Simulation summary

According to r²SCAN, NaCl-type GaTe has a Ga 4s orbital occupancy per atom of 1.5, an occupied Ga 4s band centre relative to E_F of -5.51 eV, a Ga 4p orbital occupancy per atom of 1.7, a Te 5s orbital occupancy per atom of 1.7, an occupied Te 5s band centre relative to E_F of -11.60 eV and a Te 5p orbital occupancy per atom of 4.1.
At the r²SCAN+rVV10 level, C12H12CuN2O7S in P-1 shows a N 2p orbital occupancy per atom of 3.7, an occupied N 2p band center relative to the valence band maximum of -6.18 eV, a H 1s orbital occupancy per atom of 0.6, an occupied H 1s band center relative to the valence band maximum of -6.82 eV, a Cu 3d orbital occupancy per atom of 9.2 and an occupied Cu 3d band center relative to the valence band maximum of -2.02 eV.